- KMnSb (#129), (100) slab, 6.8 Å film: PBEsol+DMFT (remark: not the ground state) largest screened d-shell local moment in the paramagnetic phase 3.639 μB, largest instantaneous d-shell moment m$_{inst}$ 3.766 μB
- MnFePdNi (#8), neutral Ni antisite on the Pd site (NiPd), 32-atom cell: DFT-PBEsol (remark: doubtful) total spin moment m$_{s}$ of the cell 2 μB
- Sc$_{4}$Ru$_{7}$Ge$_{6}$ (#229), Mn atom occupying a Ru lattice site (MnRu) (6-fold site), 1 in 14: DFT-PBEsol (remark: doubtful) total spin moment m$_{s}$ of the cell 2.287 μB
- W2GaSi3 (P4mm), neutral Ga vacancy, 24-atom cell, from the pure elements: DFT-PBEsol energy of formation 3.03 eV
- B2 HfRu (#221), (110) slab, 9.1 Å film: DFT-r2SCAN average nearest-neighbor distance ⟨d$_{NN}$⟩ 2.718 Å, vertical distance between the film's topmost and bottommost nuclei 6.826 Å, minimum interatomic distance 2.653 Å
- BaIrGa$_{2}$ (#194), (10$\bar{1}$0) slab, 3.7 Å film: vdW-DF-cx (remark: doubtful: it includes the strain energy of another functional's geometry) E$_{surf}$ 1.23 J/m^2
- Mg$_{2}$Cd$_{3}$ZnS$_{6}$ (#156), Cu atom occupying a Cd lattice site (CuCd) (site 1 of 3), 1 in 12: DFT (LDA) (remark: doubtful: it includes the strain energy of another functional's geometry) ΔE$_{sub}$ 1.59 eV
- Co2Pd2Ni5, (100) film, about 10 Å thick (on the ordered crystal's own axes), with Fe for the outermost Co: WC net spin moment 1.00 μ_B/atom
- La2Ni3Si2 (C2/m): DFT-PBEsol (remark: without LO-TO splitting) highest-frequency Γ mode without LO–TO splitting 378 1/cm
- K2H6CoP2O8 (C2/m), S substituting for O (2-fold site), 1 in 16: DFT-HSE06 calculated largest E$_{g}$ near the Fermi energy 4.787 eV, calculated occupied-unoccupied gap 4.787 eV, total spin moment m$_{s}$ of the cell 6 μB, largest local magnetic moment (spin contribution) 2.729 μB
- Ti2Au2AlGa3 (Fmmm): DFT-PBEsol mean atomic volume 15.7 Å3/atom
- Fe$_{7}$Co (#139), (100) slab, 9.9 Å film: DFT-HSE06 workfunction 4.75 eV
- Nb14WFe (P4/mmm), neutral Fe-on-Nb antisite (site 2 of 5), 32-atom cell: DFT-r2SCAN average outward displacement of the defect's nearest neighbors -0.072 Å, maximum host-atom displacement 0.072 Å
- ZrTi$_{2}$SnSe$_{8}$, neutral Ti-site vacancy (VTi) in a sheet, 24-atom cell: DFT (LDA) electron affinity 5.81 eV
- gallium selenide (#187): rVV10 a-axis lattice constant 3.847 Å, cell length c 16.00 Å; vs expt.: a = 3.755 Å (ε)
- HfTa$_{2}$C$_{2}$ (#71), (010) slab, 8.6 Å film: vdW-DF3-opt1 workfunction 4.01 eV
- ScSbSe, slab cut parallel to the (110) plane, about 11 Å thick (on the ordered crystal's own axes), with Y for the outermost Sc: DFT (LDA) density of electronic states g(E) within roughly 0.2 eV on either side of the Fermi level 0.412 states/eV per atom
- hexagonal YGaO$_{3}$ (#185), Sr atom occupying an Y lattice site (SrY) (site 1 of 2), 1 in 6: AK13 total spin moment m$_{s}$ of the cell 1 μB, largest local magnetic moment (spin contribution) 0.237 μB
- AgSn$_{4}$Sb$_{5}$ (#139), neutral Sb-site vacancy (VSb) (next to 4 Ag and 2 Sn), 50-atom cell: rSCAN density of electronic states g(E) within roughly 0.4 eV on either side of the Fermi level 0.461 states/eV per atom
- TiTa$_{4}$W$_{5}$ (#123): EAM (force field) arithmetic mean of the Voigt and Reuss shear moduli 101.8 GPa, Young's modulus (Voigt–Reuss–Hill average) 266.6 GPa, elastic stiffness constant C$_{11}$ 340.1 GPa, elastic stiffness constant C$_{12}$ 181.6 GPa, elastic stiffness constant C$_{13}$ 179.9 GPa, elastic stiffness constant C$_{33}$ 335.7 GPa
- InAl4P5 (I-4), O substituting for P (next to 4 Al), 1 in 15: DFT (LDA) (remark: doubtful) total spin moment m$_{s}$ of the cell 0.001 μB, largest local magnetic moment (spin contribution) 0.000 μB
- rubidium copper trifluoride (#140), (100) slab, 8.8 Å film: HISS workfunction 6.47 eV
- Y$_{5}$Rh$_{2}$Pd (#69), neutral Y antisite on the Rh site (YRh), 32-atom cell, from the pure elements: SevenNet-l3i5 (machine-learned potential) energy of formation 3.47 eV
- TaPt (#123): DFT-PBEsol θ$_{D}$^el 339.9 K
- beta-mercury sulfide (#216): DFT-r2SCAN a-axis lattice constant 5.930 Å; vs expt.: a = 5.852 Å (sphalerite, 298 K)
- Ga2Al5As7 (R3m), neutral Al vacancy (site 4 of 5), 42-atom cell: DFT-PBEsol calculated largest E$_{g}$ near the Fermi energy 0.645 eV, calculated occupied-unoccupied gap 0.000 eV
- Nb$_{2}$CN (#187), Cl atom occupying a C lattice site (ClC), 1 in 8: PET-OMAD-S (machine-learned potential) ΔE$_{sub}$ 2.60 eV
- Hf$_{3}$Fe$_{2}$Cu (#123), (110) slab, 8.7 Å film: DFT-PBEsol density of electronic states g(E) within roughly 0.2 eV on either side of the Fermi level 0.801 states/eV per atom
- Sc$_{6}$Ge$_{2}$PS$_{3}$ (#12): optPBE-vdW density of electronic states g(E) within roughly 0.4 eV on either side of the Fermi level 0.266 states/eV per atom
- Na6H2Cl3F (Cm): DFT-r2SCAN mixing energy relative to Na$_{3}$HF$_{2}$ and Na$_{3}$HCl$_{2}$ in the P$\bar{3}$m1 structure 32.39 meV per atom
- MnCo$_{4}$In (#216), neutral Mn-site vacancy (VMn), 24-atom cell, from the pure elements: r2SCAN+rVV10 energy of formation 2.29 eV
- Pd$_{5}$Sn (#65), (010) slab, 11.4 Å film: r2SCAN+SOC workfunction 4.81 eV